Task: estimate the hybrid DFT (HSE06) result for hexagonal NaZnAs (#187).
Answer: theoretical band gap 0.84 eV

Task: estimate the hybrid DFT (HSE06) result for tetragonal Ti2Ag2Cu2InAl (#115).
Answer: theoretical band gap 0.00 eV

Q: What does PBEsol+DMFT give for hexagonal V4ZnInN2 (#187)?
A: The largest screened d-shell local moment in the paramagnetic phase is 0.268 μB, the largest equal-time local magnetic moment of any d shell is 1.881 μB and the quasi-particle mass in units of the bare band mass is 1.354.

Q: What does DFT (r2SCAN) give for trigonal CsRbLiRhBr6 (#156) (+3% biaxial strain in the (11-20) plane)?
A: The strain perpendicular to the (11-20) plane is -0.958 %.

Q: What does PET-OMAD-S (machine-learned potential) give for orthorhombic InAl2P2As (#44)?
A: The modulus of rigidity (Hill average) is 35.03 GPa, the E_Hill is 90.31 GPa, the νH is 0.289, the empirically predicted hardness HV is 5.290 GPa, the polycrystalline longitudinal elastic wave velocity vl is 5.631 km/s and the isotropic aggregate VS is 3.067 km/s.

Task: estimate the DFT (PBEsol) result for tetragonal Rb2SeCl4I2 (#139) (remark: doubtful).
Answer: hole effective mass (harmonic mean over directions) 0.955 mₑ

Task: estimate the r²SCAN+SOC result for double perovskite NaLa2TaO6.
Answer: theoretical band gap 4.53 eV

Task: estimate the DFT (PBEsol) result for tetragonal ScZrAl (#129).
Answer: formation energy per atom -0.31 eV per atom

Task: estimate the hybrid DFT (HSE06) result for Y6Zn3AlGa2 (Immm) (+3.6% uniaxial strain along [001], other dimensions held).
Answer: theoretical band gap 0.00 eV

Q: What does hybrid DFT (HSE06) give for Ba2LuZrO6 (C2/m)?
A: The DOS within ~0.2 eV of EF is 0.793 states/eV per atom.

Task: estimate the MACE-MPA-0 (machine-learned potential) result for tetragonal NiFe2ZnN (#123).
Answer: atomic volume 10.9 Å³ per atom

Task: estimate the HISS result for anti-CdI2-type dititanium oxide (-2% uniaxial strain along [1-100]).
Answer: DOS within ~0.2 eV of EF 0.230 states/eV per atom, mean magnitude of the group velocity on the Fermi surface 5.478 10⁵ m/s, strain energy 4.822 meV per atom and uniaxial normal stress (compression negative) -6.795 GPa